Calculated properties

DFT-r2SCAN run on Zr3WN6 (space group No. 36) finished: vibrational frequency with the highest IR intensity = 356 cm⁻¹, infrared intensity IIR of the strongest IR-active phonon = 2830 km/mol, total integrated IR intensity = 18543 km/mol, highest polar LO phonon frequency = 946 cm⁻¹
DFT-r2SCAN run on LiPb2B5O10 (space group No. 11) finished: vibrational frequency with the highest IR intensity = 1285 cm⁻¹, infrared intensity IIR of the strongest IR-active phonon = 2435 km/mol, total integrated IR intensity = 15955 km/mol, highest polar LO phonon frequency = 1465 cm⁻¹
r2SCAN+U and HSE06 run on BiCrTeO6 (space group P-31c) finished: vibrational frequency with the highest IR intensity = 441 cm⁻¹, infrared intensity IIR of the strongest IR-active phonon = 2617 km/mol, total integrated IR intensity = 8477 km/mol, highest polar LO phonon frequency = 715 cm⁻¹
DFT-r2SCAN run on SrCaMgF6 (space group No. 163) finished: vibrational frequency with the highest IR intensity = 366 cm⁻¹, infrared intensity IIR of the strongest IR-active phonon = 719 km/mol, total integrated IR intensity = 2233 km/mol, highest polar LO phonon frequency = 528 cm⁻¹
DFT-r2SCAN run on CuBSe2 (space group No. 33) finished: vibrational frequency with the highest IR intensity = 495 cm⁻¹, infrared intensity IIR of the strongest IR-active phonon = 212 km/mol, total integrated IR intensity = 779 km/mol, highest polar LO phonon frequency = 629 cm⁻¹
DFT-r2SCAN run on Al4TiO8 (space group C2/m) finished: vibrational frequency with the highest IR intensity = 590 cm⁻¹, infrared intensity IIR of the strongest IR-active phonon = 2305 km/mol, total integrated IR intensity = 13136 km/mol, highest polar LO phonon frequency = 928 cm⁻¹
DFT-r2SCAN run on rhabdophane-type samarium(III) phosphate (space group No. 181) finished: vibrational frequency with the highest IR intensity = 1008 cm⁻¹, infrared intensity IIR of the strongest IR-active phonon = 1803 km/mol, total integrated IR intensity = 4470 km/mol, highest polar LO phonon frequency = 1163 cm⁻¹
DFT-r2SCAN run on barium tungsten oxide (space group No. 141) finished: vibrational frequency with the highest IR intensity = 828 cm⁻¹, infrared intensity IIR of the strongest IR-active phonon = 1665 km/mol, total integrated IR intensity = 3148 km/mol, highest polar LO phonon frequency = 913 cm⁻¹
DFT-r2SCAN run on KCa2(HPO4)(H2PO4)3·2H2O (space group No. 1) finished: vibrational frequency with the highest IR intensity = 2542 cm⁻¹, infrared intensity IIR of the strongest IR-active phonon = 6013 km/mol, total integrated IR intensity = 46401 km/mol, highest polar LO phonon frequency = 3624 cm⁻¹
DFT-r2SCAN run on Ca2TeO5 (space group C2/c) finished: vibrational frequency with the highest IR intensity = 296 cm⁻¹, infrared intensity IIR of the strongest IR-active phonon = 983 km/mol, total integrated IR intensity = 5413 km/mol, highest polar LO phonon frequency = 786 cm⁻¹
DFT-r2SCAN run on ThNF (space group R-3m) finished: vibrational frequency with the highest IR intensity = 405 cm⁻¹, infrared intensity IIR of the strongest IR-active phonon = 1808 km/mol, total integrated IR intensity = 3184 km/mol, highest polar LO phonon frequency = 629 cm⁻¹
r2SCAN+U+rVV10 and HSE06 run on FeI2 (space group C2/m) finished: vibrational frequency with the highest IR intensity = 128 cm⁻¹, infrared intensity IIR of the strongest IR-active phonon = 157 km/mol, total integrated IR intensity = 334 km/mol, highest polar LO phonon frequency = 204 cm⁻¹